First-principles data

DFT-r2SCAN run on interfacial Mg in the Mo(110)/N-TiN(111) coincidence interface (N-terminated TiN), interfacial solute density of one atom per 0.98 nm², 14:13 surface cells in coincidence at 0.8°, TiN side strained by 0.2% and -2.7% (remark: not checked against measurements; an idealized interface, with no sites tried inside the TiN; the fracture surfaces are metastable) finished: free-surface segregation energy from a substitutional site in bulk Mo (negative if bound) (solute on the Mo fracture surface) = -1.87 eV
RPBE//r²SCAN+rVV10 run on F-covered Ta(110) (0.8 F atoms per nm² on the terrace), etch step *Ta + *F → TaF(g) (the Ta is an adatom, and takes F from the terrace), 1.23 nm^2 surface supercell (remark: not checked against measurements; its electronic state is in doubt) finished: reaction energy (to the separated products) = 5.13 eV, desorption energy of the gaseous product = 5.23 eV
r²SCAN+rVV10 run on adsorbate-free α-Al2O3(0001), ligand transfer O* + PCl3 → O-PCl2* + Cl*, which hands Cl to a top Al atom (originally bonded to 3 O), 1.37 nm^2 surface supercell (remark: other bonds change too) finished: zero-point correction to the reaction energy (from the separated reactants to the product) = 0.03 eV
DFT-r2SCAN run on AlN in P63mc, cleavage through a sheet of C on N sites in the (10-10) plane, wurtzite structure, 1.62 C per nm² or 1 per 4 primitive cells of the plane, neutral cell, cut between atomic planes 1.79 Å apart, with Al and N outermost on both sides finished: rigid separation energy (at a rigid opening of 0.25 Å) = 0.576 J/m², rigid separation energy (at a rigid opening of 0.45 Å) = 1.415 J/m², rigid separation energy (at a rigid opening of 0.65 Å) = 2.274 J/m², rigid separation energy (at a rigid opening of 0.9 Å) = 3.212 J/m², rigid separation energy (at a rigid opening of 1.4 Å) = 4.503 J/m², rigid separation energy (at a rigid opening of 2.2 Å) = 5.396 J/m²